First-principles data

crystal	symmetry	theory	result
potassium scandium molybdate	P-3m1, trigonal	r²SCAN shifted to the HSE06 gap	ordinary refractive index at 589 nm 1.88; n (E ∥ c, λ = 589 nm) 1.92
Ag2MnSe4Si	I-42m, tetragonal	r²SCAN+rVV10 shifted to the HSE06 gap	ordinary refractive index at 589 nm 2.84; n (E ∥ c, λ = 589 nm) 2.95
Ca3ClH5	Cmcm, orthorhombic	r²SCAN shifted to the HSE06 gap	refractive index along the a axis at 589 nm 2.01; refractive index n_b at 589 nm 1.99; n (E ∥ c, λ = 589 nm) 2.02
sodium thallium indium chloride NaTlIn2Cl4	P2/m, monoclinic	r²SCAN+rVV10 shifted to the HSE06 gap	refractive index at 589 nm at 14° to the c axis 2.30; refractive index n_b at 589 nm 2.38; real part of the refractive index at 589 nm with the electric field 32° off the a axis 2.38